Simulation summary

According to LC-ωPBE-D3(BJ)/SMD//B3LYP-D4, HF-assisted hydrolysis of the Si-Br bond of Si(SiH3)3-Br (cluster model of halogen-etched Si) in water (explicit solvation by 3 further H2O, 1 mol dm⁻³ etchant, by an associative mechanism) (remark: this method missed its lab check; in ωB97M-V/SMD it lies below a neighboring minimum, so is no barrier from that side) has a G(TS2) − ΣG(isolated reactants) for Si–Br bond breaking with 2 H transfers at 25 °C of 23.8 kJ/mol.
At the LDA level, NaTaO3 (perovskite) ((001) film at -3% biaxial strain, space group Pna21) (remark: not checked against measurements) shows a strain energy referenced to the fully relaxed, stress-free cell of 107.2 meV per formula unit and a mean biaxial stress (negative if compressive) of -10.3 GPa.
At the ωB97M-V/SMD//B3LYP-D4 with no outer waters and a literature proton hydration energy level, the acid–base equilibrium [Ga(C5H7O2)(H2O)4]²⁺ ⇌ H⁺ + [Ga(C5H7O2)(OH)(H2O)3]⁺ in aqueous medium (ligand, in any protonation state: acetylacetonate) (remark: this method missed its lab check; the method's mean absolute error on like measurements is 4.1 log units) shows a pKa value at 25 °C of -1.7 and a standard Gibbs free energy of reaction at 25 °C of -9.9 kJ/mol.
At the transition-state theory with Eckart tunneling on r2SCAN-D4//ωB97X-D3(BJ) level, the silyl-transfer reaction WF6 + SiH4 → W(SiH3)F5 + HF in the gas phase (remark: not checked against measurements) shows a common logarithm of the high-pressure limiting rate coefficient in cm³ molecule⁻¹ s⁻¹ at 100 °C of -41.6, a common logarithm of the high-pressure limiting rate coefficient in cm³ molecule⁻¹ s⁻¹ at 200 °C of -35.4, a common logarithm of the high-pressure limiting rate coefficient in cm³ molecule⁻¹ s⁻¹ at 300 °C of -31.3 and a common logarithm of the high-pressure limiting rate coefficient in cm³ molecule⁻¹ s⁻¹ at 400 °C of -28.5.